Simulation summary

Formula  Space group  Functional  Remark  Result
Zn5GaAl2  Immm  r2SCAN  -  intensity reflection coefficient at 450 nm 90 %; intensity reflection coefficient at 550 nm 90 %; intensity reflection coefficient at 633 nm 90 %; intensity reflection coefficient at 650 nm 90 %
Ti3SnN  Cmcm  r2SCAN  -  total DOS at the Fermi energy calculated with SOC 0.62 per eV per atom
Zr3PdPt2ZnAl2  Amm2  r2SCAN  -  total DOS at the Fermi energy calculated with SOC 0.50 per eV per atom
Cs(O2)4  C2/m  r2SCAN  -  electronic density of states at the Fermi level N(EF) 0.46 per eV per atom
pyrite-type CdO2  -  r2SCAN  -  atomic volume 12 Å^3/atom
C6H4I2N2O2  P21/c  r2SCAN+rVV10  -  formation enthalpy 0.0 eV per atom
Sr3Cu3Zn  Cmcm  r2SCAN  -  average partial charge on strontium by Bader partitioning 1.21 e; average partial charge on copper by Bader partitioning -1.00 e; average partial charge on zinc by Bader partitioning -0.63 e
Ca2Ag4In3  P-3m1  r2SCAN  -  real dielectric function ε1(633 nm) -19; ε″(633 nm) 17
SrAu2Zn2  I4/mmm  r2SCAN  -  main component Vzz of the EFG tensor at Sr 3.61 ×10²¹ V/m²; η of the EFG at Sr 0.00; magnitude of the Sr quadrupole coupling constant 26.6 MHz; highest Sr NQR frequency 4.44 MHz; main component Vzz of the EFG tensor at Zn -0.59 ×10²¹ V/m²; η of the EFG at Zn 0.00
C8H12S2  Cmce  r2SCAN+rVV10  -  average partial charge on carbon by Bader partitioning -0.07 e; average partial charge on hydrogen by Bader partitioning 0.05 e; average partial charge on sulfur by Bader partitioning -0.04 e
Sc3Co2NiSn3  P-62m  r2SCAN  metallic, and in good metals electrons carry most of the heat  K/G 1.76; P-wave velocity VP 5.24 km/s; transverse sound velocity 2.98 km/s; Debye velocity 3.31 km/s; Debye temperature θD 380 K; amorphous limit of the lattice thermal conductivity 0.93 W m⁻¹ K⁻¹
C6H5N5  Cc  r2SCAN+rVV10  -  energy offset between the first and second valence bands 0.00 eV
Pt2MnIn  I4/mmm  r2SCAN  -  main component Vzz of the EFG tensor at Mn -2.09 ×10²¹ V/m²; η of the EFG at Mn 0.00; magnitude of the Mn quadrupole coupling constant 16.6 MHz; highest Mn NQR frequency 4.99 MHz; main component Vzz of the EFG tensor at In -2.64 ×10²¹ V/m²; η of the EFG at In 0.00
Li3UTe4  P2/c  r2SCAN+rVV10 shifted to the HSE06 gap  -  theoretical absorption onset energy minus bandgap 0.08 eV; direct optical absorption onset E_onset at 10 μm⁻¹ 1.29 eV; direct optical absorption coefficient α at λ = 589 nm 32 per μm; ideal solar cell efficiency for a 0.5 μm thick absorber with direct absorption only 25.7 %
Cr5B6  Cmmm  r2SCAN  -  Cr 3d partial density of states at the Fermi level per eV per Cr atom 0.95; B 2p partial density of states at the Fermi level per eV per B atom 0.075
AgAu2  I41/amd  r2SCAN  -  L* 91; CIELAB a* 2; colour coordinate b* 37; C* value in CIELAB color space 37